DFT results

Task: estimate the ωB97M-V//ωB97X-D3(BJ) result for gaseous Hf(OiPr)2 (name: diisopropoxohafnium).
Answer: hafnium 6s content of the orbital vacated by vertical electron removal 68 %, hafnium 5d content of the orbital vacated by vertical electron removal 25 % and hole-orbital RMS radius (vertical ionisation) 1.9 Å